## Rb₂Cd₃Br₈ (C2/m, No. 12)
r²SCAN+rVV10 results
nearest neighbours (Cd–Br): 2.74 Å
nearest neighbours (Rb–Br): 3.33 Å

## Y₄N₂S₃ (C2/c, No. 15)
r2SCAN results
nearest neighbours (Y–N): 2.20 Å
nearest neighbours (Y–S): 2.76 Å

## HfNbSb (Pnma, No. 62)
r2SCAN results
nearest neighbours (Nb–Sb): 2.77 Å
nearest neighbours (Hf–Sb): 2.91 Å

## ZrCoNiSi₂ (I-4m2, No. 119)
r2SCAN results
nearest neighbours (Co–Si): 2.24 Å
nearest neighbours (Ni–Si): 2.24 Å
nearest neighbours (Zr–Si): 2.91 Å

## K₂Bi(IO₃)₅ (Aem2, No. 39)
r2SCAN results
nearest neighbours (I–O): 1.80 Å
nearest neighbours (Bi–O): 2.38 Å
nearest neighbours (K–O): 2.76 Å

## ScCu₄Si₂ (P4₂/mnm, No. 136)
r2SCAN results
nearest neighbours (Cu–Si): 2.36 Å
nearest neighbours (Sc–Si): 2.83 Å

## Pd₂ZrSb (P6₃/mmc, No. 194)
r2SCAN results
nearest neighbours (Pd–Sb): 2.70 Å
nearest neighbours (Pd–Zr): 2.91 Å

## Li₆NiFe(CO₃)₂(PO₄)₂ (Pm, No. 6)
r²SCAN+U results
nearest neighbours (C–O): 1.28 Å
nearest neighbours (P–O): 1.52 Å
nearest neighbours (Li–O): 1.87 Å
nearest neighbours (Ni–O): 2.00 Å
nearest neighbours (Fe–O): 2.01 Å

## BaBi₂S₄ (Cmcm, No. 63)
r²SCAN+rVV10 results
nearest neighbours (Bi–S): 2.70 Å
nearest neighbours (Ba–S): 3.06 Å

## RaV2O5 (Pmmn)
r²SCAN+U results
nearest neighbours (V–O): 1.65 Å
nearest neighbours (Ra–O): 2.75 Å

## CsSrVS₄ (P2₁/m, No. 11)
r²SCAN+rVV10 results
nearest neighbours (V–S): 2.13 Å
nearest neighbours (Sr–S): 2.99 Å
nearest neighbours (Cs–S): 3.50 Å

## Tl4TeSe2 (Cmcm)
r²SCAN+rVV10 results
nearest neighbours (Tl–Se): 2.70 Å
nearest neighbours (Tl–Te): 2.92 Å

## (C₁₂H₁₀O₄N₂)Cl₂ (C2, No. 5)
r²SCAN+rVV10 results
nearest neighbours (H–O): 1.01 Å
nearest neighbours (H–N): 1.05 Å
nearest neighbours (C–H): 1.08 Å
nearest neighbours (C–O): 1.22 Å
nearest neighbours (C–C): 1.38 Å
nearest neighbours (H–Cl): 1.98 Å

## Ag₁₅P₄S₁₆Cl₃ (I-43d, No. 220)
r2SCAN results
nearest neighbours (P–S): 2.03 Å
nearest neighbours (Ag–S): 2.52 Å
nearest neighbours (Ag–Cl): 2.64 Å

## Sc₆C₂NS₂ (C2/m, No. 12)
r2SCAN results
nearest neighbours (Sc–N): 2.28 Å
nearest neighbours (Sc–C): 2.29 Å
nearest neighbours (Sc–S): 2.59 Å

## TiAg₂Zn₄ (Cmmm, No. 65)
r2SCAN results
nearest neighbours (Zn–Zn): 2.65 Å
nearest neighbours (Ag–Zn): 2.76 Å
nearest neighbours (Ti–Zn): 2.78 Å